Relaxed structures from a DFT study of Ni on Ge's site at the Lomer edge dislocation in Ge (Fd-3m)

They can include metastable forms and reference structures, such as a clean host or a free molecule. Learned potentials proposed many of the starting structures, and made any amorphous part.

The defect in the dipole's cell (Ge559Ni, charge +2, net moment 2 μB), relaxed in r2SCAN:
560
Lattice="19.962 -20.1924 -2.0262 19.9653 20.1924 1.9898 0 0 16.0607" pbc="T T T"
Ge 30.612 -4.663 -0.251
Ge 26.412 -4.944 -0.05
Ge 34.808 -4.946 -0.052
Ge 33.403 -0.601 -0.088
Ge 20.058 -18.041 -0.02
Ge 18.168 -16.557 -0.025
Ge 22.157 -16.594 -0.027
Ge 20.504 -12.273 -0.025
Ge 24.511 -12.268 -0.026
Ge 16.601 -12.217 -0.022
Ge 12.664 -12.095 -0.015
Ge 14.671 -10.772 -0.019
Ge 18.572 -10.797 -0.024
Ge 22.509 -10.817 -0.027
Ge 26.574 -10.837 -0.029
Ge 8.647 -6.78 -0.006
Ge 12.643 -6.779 -0.014
Ge 16.521 -6.611 -0.021
Ge 20.4 -6.485 -0.026
Ge 24.44 -6.438 -0.03
Ge 28.6 -6.26 -0.044
Ge 32.62 -6.262 -0.042
Ge 10.644 -5.481 -0.01
Ge 6.779 -5.269 -0.005
Ge 14.512 -5.269 -0.014
Ge 18.362 -5.053 -0.022
Ge 22.344 -5.026 -0.027
Ge 9.4 -1.314 -0.011
Ge 11.891 -1.314 -0.008
Ge 5.647 -0.821 -0.002
Ge 15.642 -0.821 -0.017
Ge 1.617 -0.744 0.001
Ge 19.676 -0.744 -0.02
Ge 23.723 -0.689 -0.028
Ge 37.499 -0.688 -0.036
Ge 30.611 -3.258 1.9
Ge 19.678 -19.446 1.984
Ge 22.347 -15.16 1.983
Ge 18.369 -15.14 1.984
Ge 20.403 -13.702 1.981
Ge 24.432 -13.735 1.98
Ge 16.523 -13.59 1.984
Ge 10.645 -9.436 1.998
Ge 14.669 -9.431 1.989
Ge 18.572 -9.4 1.984
Ge 22.512 -9.363 1.98
Ge 26.583 -9.33 1.976
Ge 30.61 -9.316 1.974
Ge 8.627 -8.111 2.001
Ge 12.662 -8.11 1.994
Ge 16.599 -7.983 1.988
Ge 20.5 -7.915 1.982
Ge 24.511 -7.909 1.977
Ge 28.588 -7.8 1.956
Ge 10.645 -4.179 1.997
Ge 6.874 -3.907 2.004
Ge 14.417 -3.908 1.992
Ge 18.167 -3.635 1.983
Ge 22.159 -3.591 1.978
Ge 26.285 -3.49 1.965
Ge 34.936 -3.491 1.965
Ge 8.874 -2.602 1.996
Ge 12.417 -2.604 2
Ge 5.194 -2.217 2.003
Ge 16.096 -2.216 1.992
Ge 20.055 -2.151 1.989
Ge 24.085 -2.108 1.98
Ge 37.134 -2.107 1.968
Ge 28.258 -1.961 1.958
Ge 32.962 -1.962 1.955
Ge 8.283 1.974 2
Ge 13.009 1.973 1.996
Ge 4.118 2.111 2.003
Ge 17.175 2.111 1.993
Ge 21.197 2.151 1.988
Ge 25.152 2.207 1.979
Ge 36.07 2.209 1.967
Ge 28.838 2.582 1.963
Ge 32.383 2.58 1.967
Ge 10.645 3.249 1.998
Ge 6.31 3.5 1.999
Ge 14.98 3.498 1.998
Ge 19.097 3.598 1.996
Ge 23.087 3.634 1.994
Ge 26.84 3.893 1.985
Ge 34.38 3.893 1.969
Ge 30.611 4.16 1.972
Ge 8.627 7.84 1.998
Ge 12.668 7.839 1.997
Ge 16.745 7.923 1.996
Ge 20.752 7.917 1.994
Ge 24.654 7.974 1.99
Ge 28.592 8.095 1.983
Ge 10.646 9.354 1.992
Ge 14.681 9.354 1.995
Ge 18.746 9.373 1.996
Ge 22.683 9.396 1.993
Ge 26.584 9.418 1.988
Ge 30.61 9.42 1.979
Ge 24.735 13.581 1.991
Ge 20.856 13.706 1.997
Ge 16.818 13.752 1.997
Ge 22.894 15.138 1.991
Ge 18.912 15.165 1.992
Ge 20.055 -18.042 3.995
Ge 18.166 -16.557 3.989
Ge 22.155 -16.595 3.988
Ge 20.504 -12.273 3.99
Ge 24.512 -12.267 3.988
Ge 16.6 -12.218 3.994
Ge 12.662 -12.099 4.001
Ge 14.669 -10.774 3.996
Ge 18.571 -10.797 3.991
Ge 22.509 -10.817 3.988
Ge 26.576 -10.835 3.985
Ge 8.647 -6.779 4.009
Ge 12.643 -6.778 4.001
Ge 16.523 -6.61 3.994
Ge 20.403 -6.485 3.988
Ge 24.439 -6.444 3.985
Ge 28.566 -6.301 3.978
Ge 32.654 -6.302 3.977
Ge 10.644 -5.481 4.005
Ge 6.778 -5.269 4.01
Ge 14.512 -5.269 4.001
Ge 18.364 -5.053 3.993
Ge 22.347 -5.026 3.989
Ge 26.41 -4.946 3.98
Ge 34.809 -4.947 3.977
Ge 30.61 -4.762 3.955
Ge 9.399 -1.314 4.004
Ge 11.891 -1.314 4.007
Ge 5.645 -0.821 4.013
Ge 15.644 -0.821 3.998
Ge 1.612 -0.745 4.016
Ge 19.68 -0.746 3.994
Ge 23.728 -0.695 3.988
Ge 37.493 -0.693 3.98
Ge 27.835 -0.564 3.976
Ge 33.386 -0.564 3.975
Ge 7.87 0.558 4.007
Ge 13.42 0.558 4.004
Ge 3.763 0.694 4.009
Ge 17.527 0.694 4.002
Ge 21.576 0.745 3.998
Ge 25.614 0.82 3.992
Ge 35.608 0.821 3.976
Ge 29.363 1.309 3.982
Ge 31.857 1.309 3.985
Ge 10.646 4.785 4.006
Ge 6.444 4.963 4.007
Ge 14.848 4.961 4.004
Ge 18.909 5.032 4.002
Ge 22.887 5.05 3.999
Ge 26.741 5.256 3.99
Ge 34.48 5.256 3.978
Ge 30.612 5.462 3.981
Ge 8.597 6.319 4.005
Ge 12.694 6.318 4.004
Ge 16.822 6.456 4.005
Ge 20.853 6.489 4.003
Ge 24.732 6.601 3.999
Ge 28.613 6.763 3.989
Ge 32.608 6.765 3.98
Ge 18.745 10.827 4.004
Ge 22.684 10.793 4.002
Ge 26.586 10.759 3.996
Ge 14.674 10.861 4.001
Ge 24.657 12.208 3.997
Ge 16.746 12.28 3.999
Ge 20.755 12.276 4.002
Ge 12.669 12.39 3.982
Ge 19.098 16.601 4.002
Ge 23.089 16.556 4.002
Ge 21.202 18.041 3.995
Ge 19.677 -19.447 6
Ge 22.347 -15.16 5.997
Ge 18.369 -15.141 6
Ge 20.402 -13.702 5.996
Ge 24.432 -13.734 5.995
Ge 16.522 -13.59 6.001
Ge 10.645 -9.436 6.012
Ge 14.669 -9.431 6.003
Ge 18.573 -9.399 5.999
Ge 22.512 -9.364 5.996
Ge 26.58 -9.334 5.995
Ge 30.609 -9.324 5.994
Ge 8.627 -8.111 6.016
Ge 12.662 -8.11 6.009
Ge 16.599 -7.983 6.003
Ge 20.501 -7.915 5.998
Ge 24.511 -7.909 5.996
Ge 28.588 -7.81 5.995
Ge 10.645 -4.179 6.013
Ge 6.874 -3.907 6.019
Ge 14.418 -3.908 6.007
Ge 18.168 -3.636 5.999
Ge 22.16 -3.594 5.996
Ge 26.279 -3.493 5.994
Ge 34.942 -3.494 5.994
Ge 30.611 -3.246 5.994
Ge 8.873 -2.602 6.011
Ge 12.417 -2.604 6.015
Ge 5.193 -2.217 6.018
Ge 16.097 -2.217 6.008
Ge 20.056 -2.151 6.005
Ge 24.083 -2.106 6.001
Ge 37.136 -2.106 5.988
Ge 28.25 -1.965 5.996
Ge 32.97 -1.966 5.993
Ge 8.282 1.974 6.016
Ge 13.009 1.973 6.011
Ge 4.116 2.111 6.018
Ge 17.176 2.111 6.008
Ge 21.199 2.15 6.004
Ge 25.156 2.21 6
Ge 36.065 2.211 5.988
Ge 28.839 2.594 5.992
Ge 32.382 2.593 5.997
Ge 10.644 3.249 6.013
Ge 6.309 3.5 6.013
Ge 14.98 3.498 6.013
Ge 19.098 3.597 6.011
Ge 23.088 3.634 6.009
Ge 26.839 3.899 6.002
Ge 34.38 3.9 5.987
Ge 30.61 4.171 5.994
Ge 8.626 7.839 6.013
Ge 12.668 7.838 6.011
Ge 16.744 7.924 6.012
Ge 20.752 7.918 6.01
Ge 24.655 7.973 6.006
Ge 28.594 8.092 5.999
Ge 10.646 9.352 6.008
Ge 14.679 9.355 6.009
Ge 18.746 9.373 6.011
Ge 22.684 9.395 6.009
Ge 26.586 9.416 6.003
Ge 30.61 9.419 5.995
Ge 24.733 13.582 6.006
Ge 16.819 13.747 6.01
Ge 20.853 13.706 6.011
Ge 22.891 15.138 6.006
Ge 18.909 15.166 6.008
Ge 20.057 -18.041 8.011
Ge 18.167 -16.557 8.005
Ge 22.156 -16.594 8.003
Ge 20.504 -12.274 8.005
Ge 24.512 -12.267 8.004
Ge 16.601 -12.217 8.01
Ge 12.664 -12.095 8.017
Ge 14.67 -10.772 8.011
Ge 18.572 -10.797 8.006
Ge 22.509 -10.817 8.004
Ge 26.576 -10.835 8.006
Ge 8.647 -6.779 8.024
Ge 12.643 -6.778 8.016
Ge 16.523 -6.61 8.009
Ge 20.403 -6.485 8.005
Ge 24.439 -6.444 8.005
Ge 28.567 -6.301 8.011
Ge 32.654 -6.302 8.011
Ge 10.644 -5.48 8.02
Ge 6.777 -5.269 8.025
Ge 14.512 -5.269 8.016
Ge 18.364 -5.054 8.009
Ge 22.347 -5.026 8.008
Ge 26.41 -4.946 8.011
Ge 34.809 -4.947 8.008
Ge 30.61 -4.762 8.033
Ge 9.399 -1.314 8.019
Ge 11.891 -1.314 8.022
Ge 5.645 -0.821 8.028
Ge 15.644 -0.821 8.013
Ge 1.612 -0.745 8.032
Ge 19.68 -0.746 8.01
Ge 23.728 -0.694 8.009
Ge 37.492 -0.694 8.001
Ge 27.835 -0.564 8.014
Ge 33.386 -0.563 8.012
Ge 7.869 0.557 8.022
Ge 13.42 0.557 8.019
Ge 3.763 0.694 8.024
Ge 17.527 0.694 8.017
Ge 21.576 0.745 8.015
Ge 25.614 0.82 8.012
Ge 35.608 0.821 7.996
Ge 29.363 1.309 8.004
Ge 31.856 1.309 8.007
Ge 10.646 4.785 8.021
Ge 6.444 4.963 8.022
Ge 14.848 4.962 8.019
Ge 18.908 5.031 8.017
Ge 22.886 5.05 8.015
Ge 26.741 5.256 8.011
Ge 34.48 5.256 8
Ge 30.611 5.462 8.009
Ge 8.597 6.32 8.021
Ge 12.694 6.319 8.02
Ge 16.821 6.456 8.019
Ge 20.853 6.489 8.017
Ge 24.732 6.601 8.015
Ge 28.613 6.763 8.009
Ge 32.608 6.764 8
Ge 18.744 10.826 8.019
Ge 22.683 10.793 8.016
Ge 26.586 10.759 8.011
Ge 14.677 10.857 8.02
Ge 24.656 12.209 8.012
Ge 16.745 12.281 8.019
Ge 20.754 12.276 8.018
Ge 12.668 12.381 8.02
Ge 19.098 16.599 8.019
Ge 23.088 16.556 8.017
Ge 21.2 18.041 8.01
Ge 19.68 -19.447 10.015
Ge 22.347 -15.16 10.013
Ge 18.37 -15.14 10.015
Ge 20.402 -13.702 10.011
Ge 24.432 -13.735 10.01
Ge 16.522 -13.591 10.016
Ge 10.645 -9.435 10.028
Ge 14.67 -9.43 10.019
Ge 18.573 -9.399 10.014
Ge 22.512 -9.364 10.011
Ge 26.583 -9.33 10.014
Ge 30.609 -9.316 10.015
Ge 8.626 -8.111 10.031
Ge 12.662 -8.11 10.024
Ge 16.599 -7.983 10.018
Ge 20.5 -7.915 10.014
Ge 24.51 -7.91 10.015
Ge 28.587 -7.801 10.033
Ge 10.645 -4.179 10.028
Ge 6.874 -3.907 10.034
Ge 14.417 -3.908 10.022
Ge 18.167 -3.635 10.014
Ge 22.159 -3.591 10.014
Ge 26.286 -3.49 10.023
Ge 34.936 -3.491 10.024
Ge 8.873 -2.602 10.026
Ge 12.417 -2.604 10.03
Ge 5.194 -2.217 10.034
Ge 16.096 -2.216 10.023
Ge 20.054 -2.151 10.021
Ge 24.085 -2.108 10.021
Ge 37.134 -2.108 10.008
Ge 28.258 -1.961 10.034
Ge 32.962 -1.962 10.03
Ge 8.282 1.974 10.03
Ge 13.008 1.973 10.026
Ge 4.117 2.111 10.033
Ge 17.175 2.111 10.023
Ge 21.197 2.15 10.019
Ge 25.151 2.207 10.021
Ge 36.069 2.208 10.01
Ge 28.838 2.582 10.022
Ge 32.383 2.58 10.027
Ge 10.644 3.249 10.028
Ge 6.31 3.5 10.029
Ge 14.98 3.498 10.027
Ge 19.097 3.597 10.026
Ge 23.087 3.634 10.024
Ge 26.84 3.893 10.02
Ge 34.379 3.893 10.005
Ge 30.611 4.16 10.017
Ge 8.625 7.838 10.03
Ge 12.667 7.838 10.029
Ge 16.744 7.923 10.026
Ge 20.752 7.917 10.025
Ge 24.654 7.974 10.021
Ge 28.592 8.095 10.015
Ge 10.646 9.352 10.033
Ge 14.678 9.355 10.03
Ge 18.745 9.373 10.027
Ge 22.683 9.396 10.024
Ge 26.584 9.418 10.018
Ge 30.61 9.42 10.01
Ge 24.734 13.582 10.021
Ge 16.819 13.747 10.03
Ge 20.853 13.706 10.027
Ge 22.891 15.138 10.022
Ge 18.909 15.166 10.027
Ge 30.612 -3.258 10.088
Ge 20.058 -18.041 12.026
Ge 18.167 -16.558 12.02
Ge 22.157 -16.595 12.018
Ge 20.504 -12.274 12.02
Ge 24.511 -12.268 12.019
Ge 16.601 -12.217 12.024
Ge 12.664 -12.095 12.031
Ge 14.671 -10.772 12.026
Ge 18.572 -10.797 12.022
Ge 22.509 -10.818 12.019
Ge 26.574 -10.837 12.02
Ge 8.647 -6.779 12.039
Ge 12.642 -6.778 12.031
Ge 16.521 -6.61 12.024
Ge 20.4 -6.485 12.019
Ge 24.44 -6.439 12.019
Ge 28.6 -6.261 12.032
Ge 32.621 -6.263 12.031
Ge 10.644 -5.48 12.035
Ge 6.778 -5.268 12.04
Ge 14.511 -5.269 12.031
Ge 18.362 -5.053 12.025
Ge 22.344 -5.027 12.024
Ge 26.411 -4.944 12.041
Ge 34.807 -4.945 12.038
Ge 9.399 -1.314 12.034
Ge 11.891 -1.315 12.037
Ge 5.647 -0.821 12.043
Ge 15.642 -0.821 12.028
Ge 1.616 -0.744 12.047
Ge 19.675 -0.745 12.025
Ge 23.722 -0.689 12.025
Ge 37.498 -0.689 12.017
Ge 7.871 0.558 12.038
Ge 13.418 0.558 12.034
Ge 3.765 0.694 12.039
Ge 17.524 0.694 12.032
Ge 21.573 0.745 12.028
Ge 25.619 0.815 12.027
Ge 35.602 0.814 12.011
Ge 29.358 1.275 12.023
Ge 31.861 1.274 12.026
Ge 10.646 4.784 12.036
Ge 6.444 4.962 12.037
Ge 14.848 4.961 12.034
Ge 18.908 5.031 12.032
Ge 22.886 5.049 12.03
Ge 26.74 5.254 12.025
Ge 34.48 5.255 12.014
Ge 30.611 5.466 12.02
Ge 8.597 6.319 12.038
Ge 12.694 6.318 12.036
Ge 16.821 6.455 12.034
Ge 20.853 6.488 12.033
Ge 24.732 6.6 12.03
Ge 28.611 6.764 12.022
Ge 32.61 6.765 12.013
Ge 18.744 10.826 12.035
Ge 22.683 10.793 12.032
Ge 26.586 10.76 12.026
Ge 14.674 10.861 12.038
Ge 24.656 12.209 12.027
Ge 16.745 12.281 12.038
Ge 20.754 12.276 12.033
Ge 19.098 16.601 12.037
Ge 23.09 16.556 12.033
Ge 21.201 18.041 12.026
Ge 27.817 -0.6 12.076
Ge 33.401 -0.601 12.076
Ge 12.668 12.39 12.058
Ge 30.612 -4.663 12.239
Ge 19.681 -19.447 14.031
Ge 22.348 -15.16 14.028
Ge 18.37 -15.141 14.029
Ge 20.403 -13.703 14.027
Ge 24.432 -13.735 14.026
Ge 16.522 -13.591 14.03
Ge 10.645 -9.435 14.043
Ge 14.67 -9.43 14.034
Ge 18.572 -9.399 14.029
Ge 22.512 -9.363 14.026
Ge 26.581 -9.333 14.026
Ge 30.61 -9.308 14.025
Ge 8.627 -8.111 14.046
Ge 12.662 -8.11 14.039
Ge 16.599 -7.983 14.033
Ge 20.5 -7.915 14.028
Ge 24.509 -7.91 14.026
Ge 28.578 -7.801 14.024
Ge 10.645 -4.179 14.043
Ge 6.877 -3.908 14.049
Ge 14.415 -3.908 14.037
Ge 18.16 -3.635 14.029
Ge 22.143 -3.589 14.026
Ge 26.265 -3.445 14.024
Ge 34.958 -3.447 14.026
Ni 30.612 -3.097 14.024
Ge 8.875 -2.602 14.042
Ge 12.416 -2.604 14.045
Ge 5.199 -2.217 14.049
Ge 16.092 -2.216 14.038
Ge 20.045 -2.151 14.035
Ge 24.064 -2.111 14.031
Ge 28.339 -2.083 14.025
Ge 32.883 -2.087 14.024
Ge 37.156 -2.112 14.019
Ge 8.283 1.974 14.046
Ge 13.009 1.973 14.041
Ge 4.118 2.111 14.049
Ge 17.175 2.111 14.038
Ge 21.197 2.15 14.034
Ge 25.15 2.206 14.031
Ge 36.071 2.208 14.018
Ge 28.842 2.584 14.023
Ge 32.378 2.582 14.027
Ge 10.644 3.248 14.044
Ge 6.31 3.499 14.044
Ge 14.98 3.498 14.043
Ge 19.097 3.597 14.041
Ge 23.088 3.633 14.04
Ge 26.841 3.889 14.032
Ge 34.378 3.89 14.017
Ge 30.61 4.164 14.025
Ge 8.626 7.839 14.045
Ge 12.667 7.839 14.043
Ge 16.744 7.923 14.041
Ge 20.752 7.917 14.04
Ge 24.654 7.974 14.036
Ge 28.592 8.095 14.029
Ge 10.646 9.354 14.049
Ge 14.681 9.354 14.044
Ge 18.746 9.372 14.042
Ge 22.683 9.396 14.039
Ge 26.584 9.418 14.034
Ge 30.61 9.42 14.025
Ge 24.735 13.582 14.036
Ge 20.856 13.706 14.042
Ge 16.818 13.752 14.045
Ge 22.893 15.138 14.038
Ge 18.912 15.166 14.043
Ge 27.819 -0.601 15.973
Ge 13.419 0.558 16.049
Ge 17.525 0.694 16.047
Ge 21.574 0.745 16.045
Ge 25.62 0.813 16.038
Ge 35.603 0.815 16.021
Ge 29.359 1.275 16.023
Ge 31.862 1.274 16.026
Ge 14.848 4.961 16.05
Ge 18.908 5.031 16.047
Ge 22.886 5.05 16.044
Ge 26.74 5.254 16.036
Ge 34.48 5.255 16.025
Ge 30.612 5.466 16.03
Ge 16.821 6.456 16.05
Ge 20.853 6.488 16.049
Ge 24.732 6.6 16.044
Ge 28.611 6.764 16.036
Ge 32.61 6.766 16.027
Ge 18.745 10.827 16.05
Ge 22.683 10.793 16.047
Ge 26.586 10.76 16.041
Ge 14.676 10.859 16.05
Ge 24.656 12.209 16.043
Ge 16.746 12.281 16.05
Ge 20.755 12.277 16.048
Ge 23.097 16.556 16.048
Ge 21.212 18.041 16.041
Ge 7.871 0.558 16.053
Ge 3.766 0.694 16.055
Ge 10.646 4.785 16.051
Ge 6.445 4.962 16.052
Ge 8.597 6.319 16.052
Ge 12.694 6.318 16.05
Ge 12.678 12.391 16.051
Ge 19.115 16.603 16.05
